Relaxed structures from a DFT study of HI adsorbed on Ru(0001) precovered with 5.9 C2H5 per nm²

They can include metastable forms and reference structures, such as a clean host or a free molecule. Learned potentials proposed many of the starting structures, and made any amorphous part.

A slab (C12H31IRu64), relaxed in rev-vdW-DF2 with the first 32 atoms held:
108
Lattice="10.8425 0 0 -5.4212 9.3898 0 0 0 25" pbc="T T F"
Ru 0 1.565 6
Ru 2.711 1.565 6
Ru 5.421 1.565 6
Ru 8.132 1.565 6
Ru -1.355 3.912 6
Ru 1.355 3.912 6
Ru 4.066 3.912 6
Ru 6.777 3.912 6
Ru -2.711 6.26 6
Ru 0 6.26 6
Ru 2.711 6.26 6
Ru 5.421 6.26 6
Ru -4.066 8.607 6
Ru -1.355 8.607 6
Ru 1.355 8.607 6
Ru 4.066 8.607 6
Ru 1.355 0.783 8.138
Ru 4.066 0.783 8.138
Ru 6.777 0.783 8.138
Ru 9.487 0.783 8.138
Ru 0 3.13 8.138
Ru 2.711 3.13 8.138
Ru 5.421 3.13 8.138
Ru 8.132 3.13 8.138
Ru -1.355 5.477 8.138
Ru 1.355 5.477 8.138
Ru 4.066 5.477 8.138
Ru 6.777 5.477 8.138
Ru -2.711 7.825 8.138
Ru 0 7.825 8.138
Ru 2.711 7.825 8.138
Ru 5.421 7.825 8.138
Ru -2.703 6.276 10.248
Ru 2.722 1.544 10.263
Ru 5.424 1.544 10.265
Ru 0.021 1.56 10.28
Ru 8.134 1.583 10.255
Ru -1.342 3.913 10.277
Ru 1.367 3.911 10.263
Ru 4.056 3.932 10.259
Ru 6.788 3.921 10.263
Ru 0.016 6.243 10.272
Ru 2.713 6.245 10.269
Ru 5.41 6.255 10.278
Ru -4.048 8.614 10.274
Ru -1.368 8.612 10.253
Ru 1.357 8.619 10.265
Ru 4.069 8.611 10.28
Ru 6.797 0.812 12.333
Ru 9.48 0.819 12.308
Ru 2.71 3.131 12.321
Ru 5.406 3.115 12.288
Ru 0.016 3.152 12.326
Ru -1.369 5.479 12.335
Ru 6.796 5.502 12.309
Ru 0.003 7.825 12.308
Ru 2.709 7.814 12.309
Ru 5.427 7.825 12.315
Ru 1.322 0.805 12.405
Ru 4.058 0.859 12.367
Ru 8.126 3.075 12.351
Ru 4.1 5.515 12.394
Ru 1.338 5.564 12.381
Ru -2.7 7.788 12.377
C 4.165 2.165 14.089
C -2.647 6.425 14.077
C 1.199 6.882 14.106
H 7.14 1.083 14.239
C 7.996 1.862 14.154
H 5.041 2.926 14.16
H -1.788 5.63 14.172
H 7.278 5.745 14.227
H 0.358 7.696 14.169
H 3.269 2.855 14.271
H 2.118 7.53 14.291
H 8.901 1.22 14.361
C 0.818 0.98 14.505
H -0.11 3.011 14.471
C 4.45 5.652 14.531
H 5.557 7.554 14.485
H -0.049 0.335 14.725
H 5.267 4.943 14.75
H 1.678 0.498 14.995
H 3.522 5.239 14.96
C 0.576 2.365 15.092
C 4.787 7.021 15.103
H 1.5 2.944 15.223
H 3.917 7.689 15.168
H 5.258 0.744 15.336
H 6.869 3.324 15.338
C 4.336 1.344 15.38
C 7.806 2.752 15.397
H 0.005 5.557 15.366
C 0.969 6.084 15.403
C -2.516 7.174 15.416
H 3.499 0.649 15.518
H 8.629 3.476 15.485
H -1.566 7.723 15.454
H -3.329 7.901 15.544
H 1.745 5.322 15.553
H 0.068 2.319 16.076
H 5.242 6.973 16.112
H 4.39 1.993 16.271
H 7.78 2.154 16.326
H -2.548 6.477 16.274
H 0.97 6.743 16.29
H 4.385 4.77 16.634
I 4.551 4.488 18.251

A slab (C12H31IRu64), relaxed in rev-vdW-DF2 with the first 32 atoms held:
108
Lattice="10.8425 0 0 -5.4212 9.3898 0 0 0 25" pbc="T T F"
Ru 0 1.565 6
Ru 2.711 1.565 6
Ru 5.421 1.565 6
Ru 8.132 1.565 6
Ru -1.355 3.912 6
Ru 1.355 3.912 6
Ru 4.066 3.912 6
Ru 6.777 3.912 6
Ru -2.711 6.26 6
Ru 0 6.26 6
Ru 2.711 6.26 6
Ru 5.421 6.26 6
Ru -4.066 8.607 6
Ru -1.355 8.607 6
Ru 1.355 8.607 6
Ru 4.066 8.607 6
Ru 1.355 0.783 8.138
Ru 4.066 0.783 8.138
Ru 6.777 0.783 8.138
Ru 9.487 0.783 8.138
Ru 0 3.13 8.138
Ru 2.711 3.13 8.138
Ru 5.421 3.13 8.138
Ru 8.132 3.13 8.138
Ru -1.355 5.477 8.138
Ru 1.355 5.477 8.138
Ru 4.066 5.477 8.138
Ru 6.777 5.477 8.138
Ru -2.711 7.825 8.138
Ru 0 7.825 8.138
Ru 2.711 7.825 8.138
Ru 5.421 7.825 8.138
Ru -2.703 6.276 10.248
Ru 2.722 1.544 10.263
Ru 5.424 1.544 10.265
Ru 0.021 1.56 10.28
Ru 8.134 1.583 10.255
Ru -1.341 3.913 10.277
Ru 1.367 3.911 10.263
Ru 4.057 3.932 10.259
Ru 6.788 3.921 10.263
Ru 0.016 6.243 10.271
Ru 2.713 6.245 10.269
Ru 5.411 6.255 10.278
Ru -4.048 8.614 10.274
Ru -1.368 8.612 10.253
Ru 1.357 8.618 10.265
Ru 4.069 8.611 10.28
Ru 6.798 0.812 12.333
Ru 9.48 0.819 12.308
Ru 2.71 3.131 12.321
Ru 5.407 3.115 12.288
Ru 0.016 3.152 12.326
Ru -1.37 5.479 12.335
Ru 6.796 5.502 12.309
Ru 0.003 7.824 12.308
Ru 2.71 7.814 12.309
Ru 5.427 7.825 12.316
Ru 1.322 0.805 12.405
Ru 4.058 0.859 12.367
Ru 8.126 3.074 12.351
Ru 4.1 5.516 12.393
Ru 1.337 5.564 12.381
Ru -2.7 7.788 12.377
C 4.167 2.165 14.088
C -2.648 6.425 14.077
C 1.198 6.881 14.107
H 7.142 1.082 14.239
C 7.997 1.861 14.154
H 5.043 2.927 14.159
H -1.789 5.63 14.172
H 7.277 5.744 14.227
H 0.358 7.695 14.17
H 3.272 2.854 14.272
H 2.117 7.528 14.293
H 8.902 1.219 14.36
C 0.82 0.98 14.506
H -0.105 3.012 14.473
C 4.448 5.653 14.53
H 5.561 7.551 14.488
H -0.047 0.335 14.727
H 5.258 4.939 14.758
H 1.681 0.498 14.994
H 3.513 5.246 14.95
C 0.58 2.365 15.093
C 4.787 7.021 15.104
H 1.504 2.942 15.225
H 3.919 7.692 15.166
H 5.26 0.741 15.332
H 6.87 3.322 15.34
C 4.341 1.345 15.379
C 7.807 2.749 15.398
H 0 5.557 15.364
C 0.965 6.081 15.402
C -2.517 7.174 15.416
H 3.502 0.654 15.523
H 8.63 3.474 15.486
H 1.738 5.315 15.55
H -1.567 7.724 15.454
H -3.33 7.901 15.543
H 0.072 2.319 16.077
H 5.24 6.97 16.114
H 4.402 1.995 16.27
H 7.782 2.15 16.326
H -2.549 6.478 16.274
H 0.97 6.737 16.291
H 4.284 4.789 16.633
I 4.349 4.489 18.254

A slab (C12H31IRu64), relaxed in rev-vdW-DF2 with the first 32 atoms held:
108
Lattice="10.8425 0 0 -5.4212 9.3898 0 0 0 25" pbc="T T F"
Ru 0 1.565 6
Ru 2.711 1.565 6
Ru 5.421 1.565 6
Ru 8.132 1.565 6
Ru -1.355 3.912 6
Ru 1.355 3.912 6
Ru 4.066 3.912 6
Ru 6.777 3.912 6
Ru -2.711 6.26 6
Ru 0 6.26 6
Ru 2.711 6.26 6
Ru 5.421 6.26 6
Ru -4.066 8.607 6
Ru -1.355 8.607 6
Ru 1.355 8.607 6
Ru 4.066 8.607 6
Ru 1.355 0.783 8.138
Ru 4.066 0.783 8.138
Ru 6.777 0.783 8.138
Ru 9.487 0.783 8.138
Ru 0 3.13 8.138
Ru 2.711 3.13 8.138
Ru 5.421 3.13 8.138
Ru 8.132 3.13 8.138
Ru -1.355 5.477 8.138
Ru 1.355 5.477 8.138
Ru 4.066 5.477 8.138
Ru 6.777 5.477 8.138
Ru -2.711 7.825 8.138
Ru 0 7.825 8.138
Ru 2.711 7.825 8.138
Ru 5.421 7.825 8.138
Ru -2.704 6.275 10.244
Ru 2.726 1.546 10.251
Ru 5.426 1.544 10.267
Ru 0.022 1.562 10.266
Ru 8.138 1.577 10.284
Ru -1.346 3.91 10.272
Ru 1.362 3.913 10.256
Ru 4.054 3.931 10.256
Ru 6.791 3.915 10.275
Ru 0.014 6.248 10.273
Ru 2.711 6.246 10.268
Ru 5.41 6.251 10.27
Ru -4.046 8.614 10.272
Ru -1.363 8.612 10.254
Ru 1.356 8.624 10.284
Ru 4.06 8.607 10.278
Ru 9.531 0.797 12.32
Ru 2.7 3.126 12.319
Ru 5.398 3.122 12.284
Ru 0.009 3.153 12.318
Ru -1.379 5.483 12.329
Ru 6.791 5.502 12.308
Ru -0.001 7.82 12.322
Ru 2.708 7.819 12.313
Ru 5.425 7.807 12.301
Ru 1.313 0.796 12.384
Ru 6.798 0.814 12.355
Ru 4.04 0.86 12.367
Ru 8.109 3.075 12.376
Ru 4.083 5.518 12.381
Ru 1.332 5.56 12.374
Ru -2.701 7.796 12.37
C 4.029 2.202 14.067
C -2.665 6.454 14.07
C 1.145 6.814 14.142
H 4.925 2.914 14.186
H 3.149 2.951 14.2
H -1.824 5.645 14.167
H 7.245 5.792 14.218
H 0.33 7.648 14.205
H 10.1 0.522 14.312
C 0.315 0.943 14.3
H 6.911 1.411 14.342
C 7.72 2.226 14.349
H 2.07 7.418 14.375
H 5.591 7.503 14.441
H -0.116 3.129 14.476
C 4.349 5.682 14.513
H 8.632 1.69 14.653
H 5.11 4.937 14.783
H 0.841 0.167 14.884
H 3.41 5.349 14.98
C 0.318 2.269 15.055
C 4.767 7.04 15.051
H 3.945 7.768 15.076
H 1.335 2.572 15.339
H 6.485 3.816 15.255
H -0.132 5.455 15.284
H 4.89 0.72 15.424
H 3.117 0.777 15.443
C 4.022 1.395 15.377
C 0.848 5.942 15.376
C -2.529 7.209 15.405
H -1.571 7.744 15.446
C 7.373 3.209 15.471
H 1.593 5.143 15.49
H -3.328 7.953 15.522
H 8.215 3.905 15.62
H 7.824 0.33 15.998
H -0.295 2.225 15.977
H 5.188 6.988 16.075
H 4.059 2.058 16.26
H -2.579 6.52 16.269
H 0.854 6.544 16.302
H 7.198 2.695 16.433
I 2.271 9.172 17.539

A slab (C12H31IRu64), relaxed in rev-vdW-DF2 with the first 32 atoms held:
108
Lattice="10.8425 0 0 -5.4212 9.3898 0 0 0 25" pbc="T T F"
Ru 0 1.565 6
Ru 2.711 1.565 6
Ru 5.421 1.565 6
Ru 8.132 1.565 6
Ru -1.355 3.912 6
Ru 1.355 3.912 6
Ru 4.066 3.912 6
Ru 6.777 3.912 6
Ru -2.711 6.26 6
Ru 0 6.26 6
Ru 2.711 6.26 6
Ru 5.421 6.26 6
Ru -4.066 8.607 6
Ru -1.355 8.607 6
Ru 1.355 8.607 6
Ru 4.066 8.607 6
Ru 1.355 0.783 8.138
Ru 4.066 0.783 8.138
Ru 6.777 0.783 8.138
Ru 9.487 0.783 8.138
Ru 0 3.13 8.138
Ru 2.711 3.13 8.138
Ru 5.421 3.13 8.138
Ru 8.132 3.13 8.138
Ru -1.355 5.477 8.138
Ru 1.355 5.477 8.138
Ru 4.066 5.477 8.138
Ru 6.777 5.477 8.138
Ru -2.711 7.825 8.138
Ru 0 7.825 8.138
Ru 2.711 7.825 8.138
Ru 5.421 7.825 8.138
Ru -2.702 6.276 10.248
Ru 2.723 1.544 10.26
Ru 5.424 1.542 10.265
Ru 0.022 1.56 10.278
Ru 8.134 1.582 10.26
Ru -1.341 3.912 10.275
Ru 1.365 3.911 10.262
Ru 4.056 3.933 10.258
Ru 6.789 3.921 10.263
Ru 0.016 6.244 10.271
Ru 2.713 6.246 10.267
Ru 5.409 6.256 10.278
Ru -4.047 8.614 10.273
Ru -1.367 8.612 10.253
Ru 1.357 8.619 10.269
Ru 4.068 8.61 10.28
Ru 6.799 0.814 12.34
Ru 9.484 0.815 12.306
Ru 2.708 3.129 12.32
Ru 5.405 3.116 12.283
Ru 0.014 3.152 12.324
Ru -1.368 5.478 12.334
Ru 6.795 5.504 12.308
Ru 0.004 7.825 12.309
Ru 2.713 7.814 12.315
Ru 5.428 7.823 12.312
Ru 1.318 0.799 12.404
Ru 4.054 0.858 12.37
Ru 8.126 3.073 12.351
Ru 4.101 5.511 12.397
Ru 1.339 5.563 12.379
Ru -2.7 7.788 12.377
C 4.133 2.174 14.077
H 5.016 2.925 14.145
C -2.636 6.433 14.081
C 1.2 6.88 14.105
C 7.954 1.917 14.189
H 3.24 2.884 14.234
H -1.777 5.637 14.169
H 7.29 5.757 14.236
H 0.354 7.69 14.171
H 7.1 1.14 14.271
H 2.112 7.533 14.3
H 8.851 1.292 14.433
C 0.749 0.933 14.492
H -0.11 2.988 14.502
C 4.462 5.583 14.528
H 5.58 7.476 14.564
H -0.145 0.311 14.678
H 5.296 4.897 14.75
H 1.579 0.401 14.985
H 3.57 5.138 14.998
C 0.544 2.308 15.116
C 4.778 6.942 15.132
H 3.908 7.616 15.138
H 1.485 2.852 15.271
H 6.82 3.46 15.265
H 0.03 5.498 15.328
H 5.173 0.785 15.404
C 4.266 1.408 15.405
C 7.736 2.863 15.382
C 0.971 6.063 15.39
C -2.491 7.183 15.418
H -1.556 7.759 15.435
H 8.577 3.567 15.471
H 1.777 5.335 15.547
H 3.407 0.745 15.565
H -3.321 7.887 15.566
H 0.023 2.246 16.093
H 5.166 6.868 16.169
H 4.326 2.102 16.264
H 7.663 2.303 16.331
H -2.484 6.484 16.275
H 0.928 6.716 16.28
I 3.156 8.959 17.676
H 7.82 0.488 18.788

A slab (C12H31IRu64), relaxed in rev-vdW-DF2 with the first 32 atoms held:
108
Lattice="10.8425 0 0 -5.4212 9.3898 0 0 0 25" pbc="T T F"
Ru 0 1.565 6
Ru 2.711 1.565 6
Ru 5.421 1.565 6
Ru 8.132 1.565 6
Ru -1.355 3.912 6
Ru 1.355 3.912 6
Ru 4.066 3.912 6
Ru 6.777 3.912 6
Ru -2.711 6.26 6
Ru 0 6.26 6
Ru 2.711 6.26 6
Ru 5.421 6.26 6
Ru -4.066 8.607 6
Ru -1.355 8.607 6
Ru 1.355 8.607 6
Ru 4.066 8.607 6
Ru 1.355 0.783 8.138
Ru 4.066 0.783 8.138
Ru 6.777 0.783 8.138
Ru 9.487 0.783 8.138
Ru 0 3.13 8.138
Ru 2.711 3.13 8.138
Ru 5.421 3.13 8.138
Ru 8.132 3.13 8.138
Ru -1.355 5.477 8.138
Ru 1.355 5.477 8.138
Ru 4.066 5.477 8.138
Ru 6.777 5.477 8.138
Ru -2.711 7.825 8.138
Ru 0 7.825 8.138
Ru 2.711 7.825 8.138
Ru 5.421 7.825 8.138
Ru -2.703 6.276 10.247
Ru 2.723 1.544 10.261
Ru 5.424 1.542 10.265
Ru 0.021 1.56 10.278
Ru 8.133 1.582 10.259
Ru -1.341 3.912 10.275
Ru 1.366 3.911 10.262
Ru 4.056 3.933 10.258
Ru 6.789 3.921 10.263
Ru 0.016 6.244 10.271
Ru 2.713 6.246 10.268
Ru 5.409 6.256 10.278
Ru -4.047 8.614 10.272
Ru -1.367 8.613 10.253
Ru 1.357 8.619 10.269
Ru 4.068 8.61 10.28
Ru 6.8 0.812 12.34
Ru 9.481 0.816 12.307
Ru 2.709 3.13 12.321
Ru 5.406 3.116 12.284
Ru 8.127 3.073 12.349
Ru 0.015 3.152 12.323
Ru -1.369 5.478 12.332
Ru 6.794 5.504 12.308
Ru 0.004 7.823 12.31
Ru 2.713 7.814 12.313
Ru 5.428 7.825 12.312
Ru 1.319 0.798 12.404
Ru 4.056 0.859 12.37
Ru 4.1 5.514 12.399
Ru 1.339 5.562 12.378
Ru -2.7 7.788 12.377
C 4.142 2.177 14.077
H 5.023 2.933 14.143
C -2.639 6.433 14.08
C 1.184 6.865 14.114
C 7.976 1.9 14.179
H 3.248 2.883 14.237
H -1.782 5.636 14.167
H 7.286 5.757 14.234
H 0.342 7.677 14.178
H 7.119 1.129 14.273
H 2.096 7.509 14.323
H 8.875 1.267 14.41
C 0.779 0.934 14.499
H -0.102 2.979 14.497
C 4.448 5.598 14.534
H 5.59 7.476 14.573
H -0.104 0.301 14.695
H 5.276 4.907 14.766
H 1.623 0.419 14.987
H 3.549 5.164 14.999
C 0.56 2.31 15.115
C 4.772 6.958 15.132
H 3.912 7.646 15.115
H 1.496 2.865 15.264
H 6.853 3.429 15.281
H 0.007 5.444 15.286
H 5.199 0.797 15.401
C 4.288 1.412 15.405
C 7.782 2.848 15.376
H 8.613 3.566 15.437
C 0.935 6.025 15.38
C -2.492 7.18 15.418
H -1.555 7.753 15.437
H 1.749 5.307 15.546
H 3.436 0.741 15.569
H -3.319 7.887 15.567
H 0.042 2.253 16.093
H 5.141 6.888 16.177
H 4.347 2.106 16.264
H 7.744 2.292 16.329
H -2.487 6.48 16.274
H 0.859 6.662 16.279
H 3.388 8.317 17.01
I 2.29 8.998 18.005
